Calculated properties

## chalcopyrite CuBSe2, (001) biaxial strain, ε = -4.5%
DFT (PBEsol) results
calculated band gap: 1.51 eV

## Br1 Cl1 Cs1 Li1 O8 [R3m, rhombohedral]
MACE-MPA-0+D3(BJ) (machine-learned potential) results
volume: 17.1 Å³/atom